crystal & space group & method & γ_surf [J/m^2] \\
\hline
LaIrSi3 (112) & I4mm, #107 & DFT (r2SCAN) & 1.38 \\